{"formula": "CsCl2", "sg": "I4/mmm", "xc": "r²SCAN+rVV10 shifted to the HSE06 gap", "calculated onset–gap separation (E_onset − E_gap) [eV]": 0.01, "direct optical absorption onset E_onset at 10 μm⁻¹ [eV]": 3.23, "α at 589 nm (direct transitions only) [per μm]": 0.00, "η_max of an ideal 0.5 μm thick solar cell (direct transitions only) [%]": 2.7}
{"formula": "Rb5TcO4F2", "sg": "Amm2", "xc": "r²SCAN shifted to the HSE06 gap", "calculated onset–gap separation (E_onset − E_gap) [eV]": 0.49, "direct optical absorption onset E_onset at 10 μm⁻¹ [eV]": 5.91, "α at 589 nm (direct transitions only) [per μm]": 0.00, "η_max of an ideal 0.5 μm thick solar cell (direct transitions only) [%]": 6.7}